Calculated properties

## Nb-V-Mn compound NbV$_{2}$Mn$_{3}$ (P4/mmm)
DFT-r2SCAN results
⟨V$_{Bader}$⟩(Nb): 17.2 Å3
⟨V$_{Bader}$⟩(V): 11.6 Å3
⟨V$_{Bader}$⟩(Mn): 14.8 Å3

## Nb-V-Pd compound NbV$_{2}$Pd$_{9}$ (P4/mmm)
DFT-r2SCAN results
⟨V$_{Bader}$⟩(Nb): 12.6 Å3
⟨V$_{Bader}$⟩(V): 10.4 Å3
⟨V$_{Bader}$⟩(Pd): 16.2 Å3

## Tl3CeSe3 (P2_1/m)
r2SCAN+rVV10 results
⟨V$_{Bader}$⟩(Tl): 35.9 Å3
⟨V$_{Bader}$⟩(Ce): 21.2 Å3
⟨V$_{Bader}$⟩(Se): 33.1 Å3

## Y$_{3}$Ag$_{3}$SnSe$_{8}$ (yttrium silver tin selenide) (R-3m)
r2SCAN+rVV10 results
⟨V$_{Bader}$⟩(Ag): 19.4 Å3
⟨V$_{Bader}$⟩(Y): 15.2 Å3
⟨V$_{Bader}$⟩(Sn): 17.0 Å3
⟨V$_{Bader}$⟩(Se): 31.6 Å3

## La$_{2}$Mn$_{2}$C$_{2}$N (C2/m)
DFT-r2SCAN results
⟨V$_{Bader}$⟩(La): 19.8 Å3
⟨V$_{Bader}$⟩(Mn): 10.2 Å3
⟨V$_{Bader}$⟩(C): 14.8 Å3
⟨V$_{Bader}$⟩(N): 11.8 Å3

## AuScSnS$_{3}$ (gold scandium tin sulfide) (Cmcm)
DFT-r2SCAN results
⟨V$_{Bader}$⟩(Au): 24.5 Å3
⟨V$_{Bader}$⟩(Sc): 10.3 Å3
⟨V$_{Bader}$⟩(Sn): 20.7 Å3
⟨V$_{Bader}$⟩(S): 26.3 Å3

## Au-Ni-Al compound Au$_{2}$NiAl (P4mm)
DFT-r2SCAN results
⟨V$_{Bader}$⟩(Au): 19.4 Å3
⟨V$_{Bader}$⟩(Ni): 14.5 Å3
⟨V$_{Bader}$⟩(Al): 5.7 Å3

## Mg-Ti-Ir compound Mg$_{3}$TiIr$_{4}$ (P4/mmm)
DFT-r2SCAN results
⟨V$_{Bader}$⟩(Mg): 4.7 Å3
⟨V$_{Bader}$⟩(Ti): 8.6 Å3
⟨V$_{Bader}$⟩(Ir): 23.6 Å3

## SrNiIn6 (P4/mmm)
DFT-r2SCAN results
⟨V$_{Bader}$⟩(Sr): 21.7 Å3
⟨V$_{Bader}$⟩(Ni): 17.0 Å3
⟨V$_{Bader}$⟩(In): 26.7 Å3

## Ca-Pd-Au compound CaPd$_{7}$Au$_{4}$ (P-1)
DFT-r2SCAN results
⟨V$_{Bader}$⟩(Ca): 11.0 Å3
⟨V$_{Bader}$⟩(Pd): 16.4 Å3
⟨V$_{Bader}$⟩(Au): 17.9 Å3

## NaAuNpSe3 (Cmcm)
r2SCAN+rVV10 results
⟨V$_{Bader}$⟩(Na): 10.4 Å3
⟨V$_{Bader}$⟩(Au): 23.4 Å3
⟨V$_{Bader}$⟩(Np): 19.7 Å3
⟨V$_{Bader}$⟩(Se): 31.3 Å3

## Na2Sn3I8 (C2/m)
r2SCAN+rVV10 results
⟨V$_{Bader}$⟩(Na): 10.2 Å3
⟨V$_{Bader}$⟩(Sn): 25.3 Å3
⟨V$_{Bader}$⟩(I): 51.8 Å3

## Ba-Sr-Ag compound BaSr$_{2}$Ag$_{2}$ (P4/mbm)
DFT-r2SCAN results
⟨V$_{Bader}$⟩(Ba): 42.5 Å3
⟨V$_{Bader}$⟩(Sr): 25.8 Å3
⟨V$_{Bader}$⟩(Ag): 43.3 Å3

## In-Ga-Sn compound In$_{5}$Ga$_{4}$Sn (Cm)
DFT-r2SCAN results
⟨V$_{Bader}$⟩(In): 25.1 Å3
⟨V$_{Bader}$⟩(Ga): 21.2 Å3
⟨V$_{Bader}$⟩(Sn): 28.6 Å3

## V-Pd-Pt compound VPd$_{4}$Pt$_{3}$ (Immm)
DFT-r2SCAN results
⟨V$_{Bader}$⟩(V): 9.2 Å3
⟨V$_{Bader}$⟩(Pd): 14.7 Å3
⟨V$_{Bader}$⟩(Pt): 16.9 Å3

## Sr3Ta2MoO9 (P-3m1)
r2SCAN+U results
⟨V$_{Bader}$⟩(Sr): 16.6 Å3
⟨V$_{Bader}$⟩(Ta): 9.2 Å3
⟨V$_{Bader}$⟩(Mo): 11.6 Å3
⟨V$_{Bader}$⟩(O): 13.2 Å3

## In-Ga-Bi compound In$_{5}$Ga$_{4}$Bi$_{2}$ (C2/m)
DFT-r2SCAN results
⟨V$_{Bader}$⟩(In): 26.6 Å3
⟨V$_{Bader}$⟩(Ga): 21.4 Å3
⟨V$_{Bader}$⟩(Bi): 34.9 Å3

## Ag$_{2}$CrZr$_{2}$S$_{6}$ (silver chromium zirconium sulfide) (P2/c)
DFT-r2SCAN results
⟨V$_{Bader}$⟩(Ag): 18.7 Å3
⟨V$_{Bader}$⟩(Cr): 9.9 Å3
⟨V$_{Bader}$⟩(Zr): 12.6 Å3
⟨V$_{Bader}$⟩(S): 24.8 Å3

## Nb-V-In compound Nb$_{3}$V$_{8}$In (P3m1)
DFT-r2SCAN results
⟨V$_{Bader}$⟩(Nb): 17.2 Å3
⟨V$_{Bader}$⟩(V): 13.8 Å3
⟨V$_{Bader}$⟩(In): 20.5 Å3

## Sc-Pt-Au compound Sc$_{2}$PtAu (Amm2)
DFT-r2SCAN results
⟨V$_{Bader}$⟩(Sc): 10.9 Å3
⟨V$_{Bader}$⟩(Pt): 28.0 Å3
⟨V$_{Bader}$⟩(Au): 27.1 Å3

## Sc2MnGe2 (P4/mbm)
DFT-r2SCAN results
⟨V$_{Bader}$⟩(Sc): 11.8 Å3
⟨V$_{Bader}$⟩(Mn): 18.5 Å3
⟨V$_{Bader}$⟩(Ge): 24.4 Å3

## Dy$_{5}$S$_{7}$ (dysprosium sulfide) (C2/m)
DFT-r2SCAN results
⟨V$_{Bader}$⟩(Dy): 15.8 Å3
⟨V$_{Bader}$⟩(S): 27.6 Å3

## NiTiTe$_{2}$ (nickel titanium telluride) (Pmna)
r2SCAN+rVV10 results
⟨V$_{Bader}$⟩(Ni): 13.1 Å3
⟨V$_{Bader}$⟩(Ti): 10.7 Å3
⟨V$_{Bader}$⟩(Te): 33.5 Å3

## KLi$_{2}$RhF$_{6}$ (potassium lithium rhodium fluoride) (C2/c)
DFT-r2SCAN results
⟨V$_{Bader}$⟩(K): 19.6 Å3
⟨V$_{Bader}$⟩(Li): 3.1 Å3
⟨V$_{Bader}$⟩(Rh): 12.2 Å3
⟨V$_{Bader}$⟩(F): 14.9 Å3